Computed values

Ta_i in amorphous Ni55W45, relaxation started from the biggest holes in the network, averaged over sites / RPBE on r²SCAN geometries (remark: the same calculation in r2SCAN missed its lab check; a learned potential made the glass; single hops understate the barrier to diffusion) / lowest barrier for a single hop 2.29 eV
diamond cubic elemental silicon [Fd-3m], (Zn_Si–Cr_i) defect complex, charge +1, spin 3/2, about C3v symmetry, nucleus: Zn with 4 Si at 2.28 to 2.55 Å and 1 Cr at 2.45 Å, part of the defect, 2.45 Å from the atom with the most spin / PBEsol on HSE06 geometries (remark: may be spin-contaminated) / quadrupole coupling constant of ⁶⁷Zn -49.3 MHz / integrated spin magnetization in the atom's Voronoi volume -0.058 electrons
amorphous indium-zinc oxide (1:3 In:Zn), Zn atom (neighbours O at 1.97, 1.99 and 2.03 Å; H at 1.59 Å; nearest metal Zn at 2.75 Å; 1.59 Å from the defect) at an O vacancy with one H 3.9 Å away (charge -1; as H on metal; the missing O was bonded to 1 In and 3 Zn; the metals nearest to the vacant site are Zn at 1.5 Å, Zn at 1.7 Å, Zn at 1.8 Å, Zn at 2.6 Å and Zn at 2.9 Å) / r²SCAN ΔSCF (remark: not checked against measurements; a learned potential made the glass; metals trap two of the electrons, and in HSE06 such forms are almost never as stable as charge +1; without the cell's charged background, about 0.2 eV higher per unit of positive charge) / core-electron binding energy shift ΔCEBE of Zn 2p from the Zn mean in the defect-free film -0.11 eV
gaseous AlCl2(OMe), name: dichloro(methoxo)aluminium / binary-encounter-Bethe (BEB) theory on Hartree-Fock orbitals with an ωB97M-V threshold (remark: not checked against measurements) / k_iz (Maxwellian, T_e = 2 eV) 1.5e-16 m³/s / k_iz (Maxwellian, T_e = 3 eV) 1.7e-15 m³/s / k_iz (Maxwellian, T_e = 5 eV) 1.3e-14 m³/s